Simulation summary

r2SCAN+rVV10 predicts that HfCl4 adsorbed on Cu(100), with half a layer of Cl in fourfold hollows (c(2×2)) (1.01 nm² cell) has a minimum Hf(molecule)–Cl(surface) distance of 3.55 angstrom and a net QTAIM (Bader) charge of the adsorbed species of 0.00 e.